We ran r2SCAN on TaNbGeSi3 (space group P4mm) and found that its density of electronic states g(E) within roughly 0.4 eV on either side of the Fermi level is 0.279 states/eV per atom and its max. Γ phonon freq. (computed cell) is 339.9 cm-1. We ran MS-PBEl on LuCo2Ge2 (space group Fmmm, No. 69) and found that its density of electronic states g(E) within roughly 0.4 eV on either side of the Fermi level is 0.493 states/eV per atom. When Ti2RuSi2 (space group C2/m) is calculated with HISS, the density of electronic states g(E) within roughly 0.4 eV on either side of the Fermi level is 0.483 states/eV per atom. We ran PBEsol on Nb8NiRu3 (space group C2/m, No. 12) (remark: doubtful: it relaxed to a cell whose proportions differ from the given one's by over 8%) and found that its density of electronic states g(E) within roughly 0.4 eV on either side of the Fermi level is 0.991 states/eV per atom, its Voigt–Reuss–Hill shear modulus is 41.84 GPa, its Hill Young's modulus E_H is 118.1 GPa, its max. Γ phonon freq. (computed cell) is 246.0 cm-1, its Nb2Ru–Nb2Ni mixing energy (I4/mmm endmembers as reference) is 57.20 meV per atom and its Poisson's ratio (Hill) is 0.411.